DFT (r2SCAN) run on Sc3AlInN5 (Cmcm, #63) finished: energy of mixing from Sc3In2N5 and Sc3Al2N5 in the I4/mmm structure = 11.33 meV/atom